With PBEsol on r²SCAN geometries, we obtain for an additional nickel atom in the amorphous HfAl2O5 matrix (electron chemical potential at midgap) (remark: not checked against measurements; a learned potential made the glass) an energetically favored charge state of 1 e.
Calculations on an additional tantalum atom in the amorphous Al2O3 matrix (electron chemical potential at midgap) with DFT-r2SCAN (remark: not checked against measurements; a learned potential made the glass; a higher charge may be more stable) yield an energetically favored charge state of 3 e.
With HSE06 on r²SCAN geometries, we obtain for N-site C at a full basal ⟨a⟩ screw dislocation in aluminum nitride (#186) (Burgers vector 1/3⟨11-20⟩, line along ⟨11-20⟩, core structure: shuffle set, in the middle of a six-membered ring, one defect per 12.4 Å of line) (remark: not checked against measurements) a most stable charge state at the dislocation core with the Fermi level at mid-gap of -1 e, a ground-state charge of the defect in bulk material away from the dislocation, E_F at the middle of the band gap of -1 e, an ε(+3/+2) − E_VBM,bulk at the core of 1.17 eV, an ε(+2/0) − E_VBM,bulk at the core of 1.60 eV, an ε(0/-1) − E_VBM,bulk at the core of 2.33 eV and a charge transition level ε(+1/0) in the bulk, relative to the VBM of 0.70 eV.
With HSE06 on r²SCAN geometries, we obtain for Si-site O impurity at the Frank partial bounding an extrinsic stacking fault in silicon (#227) (Burgers vector 1/3⟨111⟩, line along ⟨110⟩, fault plane (111), core structure: 5/7 ring, with every atom fourfold, one defect per 15.4 Å of line) (remark: not checked against measurements) a most stable charge state at the dislocation core with the Fermi level at mid-gap of 0.00 e, a ground-state charge of the defect in bulk material away from the dislocation, E_F at the middle of the band gap of 0.00 e and a charge transition level ε(0/-1) in the bulk, relative to the VBM of 0.81 eV.
Calculations on the Te vacancy at the Te core of the 30° Shockley partial in CdTe (F-43m) (Burgers vector 1/6⟨112⟩, line along ⟨110⟩, glide plane (111), lowest core structure found, one defect per 18.5 Å of line) with HSE06 on r²SCAN geometries (remark: not checked against measurements) yield an equilibrium charge state q at the dislocation core for E_F = E_VBM + 57% of E_g of 2 e, a most stable charge state in the bulk with the Fermi level 57% of the way up the gap of 2 e and a charge transition level ε(+2/0) in the bulk, relative to the VBM of 1.12 eV.
With HSE06 on r²SCAN geometries, we obtain for Fe on B's site at the As core of the 30° Shockley partial in BAs (F-43m) (Burgers vector 1/6⟨112⟩, line along ⟨110⟩, glide plane (111), core structure: glide set, with its core atoms paired along the line, one defect per 13.5 Å of line) (remark: not checked against measurements) a most stable charge state at the dislocation core with the Fermi level at mid-gap of -2 e, a ground-state charge of the defect in bulk material away from the dislocation, E_F at the middle of the band gap of -1 e and a charge transition level ε(0/-1) in the bulk, relative to the VBM of 0.58 eV.
With PBEsol on r²SCAN geometries, we obtain for an additional zirconium atom in the amorphous InGaZnO4 matrix (electron chemical potential at midgap) (remark: not checked against measurements; a learned potential made the glass; the cell was lower at charge +3, which isn't counted) an energetically favored charge state of 4 e.
With HSE06 on r²SCAN geometries, we obtain for substitutional Ti on the Si site at the Si-core 30° Shockley partial in silicon carbide (#216) (Burgers vector 1/6⟨112⟩, line along ⟨110⟩, glide plane (111), core structure: glide set, with its core atoms paired along the line, one defect per 12.3 Å of line) (remark: not checked against measurements) a most stable charge state at the dislocation core with the Fermi level at mid-gap of 0.00 e, a ground-state charge of the defect in bulk material away from the dislocation, E_F at the middle of the band gap of 0.00 e and an ε(+2/0) − E_VBM,bulk at the core of 0.86 eV.
Calculations on an additional iridium atom in the amorphous La2Si2O7 matrix (electron chemical potential at midgap) with PBEsol on r²SCAN geometries (remark: not checked against measurements; a learned potential made the glass) yield an energetically favored charge state of 1 e.
Calculations on Si on Ga's site at the As core of the perfect 60° dislocation in GaAs (F-43m) (Burgers vector 1/2⟨110⟩, line along ⟨110⟩, glide plane (111), core structure: glide set, with a 5/7 ring and a single period, one defect per 16.0 Å of line) with HSE06 on r²SCAN geometries (remark: not checked against measurements) yield a most stable charge state at the dislocation core with the Fermi level at mid-gap of 1 e and a ground-state charge of the defect in bulk material away from the dislocation, E_F at the middle of the band gap of 1 e.
With DD-PBE0 on r²SCAN geometries, we obtain for an extra Sn atom in hydrogenated amorphous carbon (a-C:H) with 36% H (Fermi level at mid-gap) (remark: not checked against measurements; the glass is a bond-switching model; no lower charge was tried) an energetically favored charge state of 0.00 e.
Calculations on an extra Ir atom in organosilicate glass (SiCOH) with CH2 as a quarter of its bridges (Fermi level at mid-gap) with DD-PBE0 on r²SCAN geometries (remark: not checked against measurements; the glass is a bond-switching model; this method may prefer other sites) yield an energetically favored charge state of 0.00 e.